Crystal  Symmetry  Case  Theory  Remark  Result
amorphous In-Ga-Zn oxide (In:Ga:Zn = 3:1:1)  -  O atom (bonded to 2 In, 1 Ga and 1 Zn; 3.04 Å from the defect) at an O vacancy (charge 0; the missing O was bonded to 1 In and 2 Ga; nearest metals In at 1.4 Å, Ga at 1.8 Å, Ga at 2.3 Å, In at 3.5 Å and In at 3.5 Å)  LAK on r2SCAN geometries  such values missed their lab check; a learned potential made the glass; it may ionize in a larger cell  electric quadrupole coupling constant C_Q of the O-17 nucleus -2.22 MHz
ordered Hf₀.₅Zr₀.₅O₂  No. 7  pair made of the hydrogen interstitial and substitutional aluminum on the zirconium site (Hᵢ–Al(Zr)), polar orthorhombic phase, Hf and Zr in alternate (001) planes, charge +1, spin 1/2, about C1 symmetry, nucleus: O with 1 H at 0.98 Å, 1 Al at 1.93 Å, 1 Hf at 2.37 Å and 1 Zr at 2.61 Å, 2.76 Å from the atom with the most spin  DD-PBE0 on HSE06 geometries  a lower, rearranged state exists  a_iso(¹⁷O) -5.46 MHz; A_dip(¹⁷O) (A∥ = A_iso + 2A_dip) -3.66 MHz; ¹⁷O quadrupole coupling constant -4.96 MHz; site spin magnetisation (Voronoi-cell integration) 0.018 electrons
Si2CN4  Aea2  Au on Si's site  r²SCAN  this charge state isn't settled  QTAIM charge of the Au atom with the defect in the +2 charge state 0.64 e; QTAIM charge of the Au atom with the defect in the 0 charge state 1.00 e; QTAIM charge of the Au atom with the defect in the -1 charge state 0.90 e; QTAIM charge of the Au atom with the defect in the -2 charge state 0.67 e; QTAIM charge of the Au atom with the defect in the -3 charge state 0.36 e
monoclinic hafnium dioxide  No. 14  pair made of substitutional tantalum on the hafnium site and substitutional barium on the hafnium site (Ta(Hf)–Ba(Hf)), charge 0, spin 1/2, about C1 symmetry, nucleus: O with 3 Hf at 2.05 to 2.12 Å, 2.67 Å from the atom with the most spin  PBEsol on HSE06 geometries  this charge is never the stable one  a_iso(¹⁷O) -4.73 MHz; A_dip(¹⁷O) (A∥ = A_iso + 2A_dip) -5.37 MHz; ¹⁷O quadrupole coupling constant -0.46 MHz; site spin magnetisation (Voronoi-cell integration) 0.033 electrons
CoSi2  Fm-3m  interstitial B, most stable site, B takes a site of Co and pushes that atom out, B next to 8 Si, host Co displaced off the lattice sites, B taken from B2H6 with release of H2  PBEsol on rescaled r2SCAN geometries  not checked against measurements; the lowest interstitial has a host atom off its site, which may take a high barrier to reach; in the undisturbed crystal it would dissolve less, bind to vacancies much more strongly and perhaps move faster  dissolution energy neglecting zero-point vibrations 0.75 eV; solution energy with zero-point vibrational energy (ZPVE) evaluated at the r2SCAN level 0.39 eV
monoclinic ZrO2  P21/c  F on O's site next to La on Zr's site, in its lowest form at each charge  HSE  not checked against measurements  defect relaxation volume for q = 0 14.3 Å³; dE_f/dε for biaxial strain in the (001) plane, tension positive, q = 0 -247 meV/%; strain derivative of the defect formation energy under uniaxial tension along [100], charge state 0 -92 meV/%
W_4 cluster on α-cristobalite SiO₂(101) (2.4 OSiMe3/nm², 2.4 OH/nm²)  -  no chemical reaction with the support  HSE06+D3(BJ)//r2SCAN+rVV10  the same calculation in r2SCAN+rVV10 missed its lab check; may include a change of the surface itself; an atom lies within the surface; rests on an intact structure that is metastable against reacting with the surface; the flat form isn't level  energy of the non-flat (heaped or upright) geometry referenced to the flat-lying geometry -0.74 eV
an adatom of O on free-standing monolayer SnO  -  -  HSE  at one charge the adatom has sunk in, nearly as a split interstitial; one charge is never the lowest in HSE06 (negative U); such values missed their lab check  (1−/2−) level relative to the valence band maximum 2.33 eV; (1−/2−) level's depth below the conduction band minimum 1.66 eV; (-1/-2) transition level referenced to vacuum -3.77 eV
O vacancy near the interface of SiO₂ on the polar faces of 4H-SiC  -  3.5 Å into the amorphous SiO2 from interface 1, the Si face, (0001), of 4H-SiC against SiO2, total charge 0, reaction: Si-Si + a free H atom → Si• + H-Si, or a bridge of H  HISS  one path at one site in one model; the start is hardly a minimum; the reactants have a lower arrangement; not checked against measurements  relative energy of the initial state, neutral site plus free H atom as reference 0.41 eV
a-Si₃N₄ (NH₂ areal density = 4.3 nm⁻², NH areal density = 4.3 nm⁻²)  -  etch step (*N)3Si(OH) + H2O(g) + H2O(g) → (*N)2Si(OH)2 + *NH + H2O(g) (H2O breaking the Si-N back bond, with a second H2O as the proton's relay), cleavage of the 1.75 Å bond of the Si initially coordinated by O at 1.65 Å and N at 1.74, 1.75 and 1.77 Å, cell area 1.16 nm²  r2SCAN+rVV10  one patch of a glass that a learned potential made; one site of one small amorphous model; the surface is metastable, as it has a lower form  charge q on the reacting Si at the TS geometry by Hirshfeld partitioning 0.49 e
tantalum diboride (TaB₂)  No. 191  added Re atom, B-site kick-out, with the displaced B kept in the cell  r²SCAN  -  local magnetic moment on Re 0 μB; relaxation volume ΔV_rel 27.7 Å³; shortest Re-B interatomic distance 1.99 Å
single Cu atom adsorbed on Ag(111) at a biaxial strain of −3%  -  -  RPBE  not checked against measurements  surface migration energy by the hopping mechanism, easiest direction 0.055 eV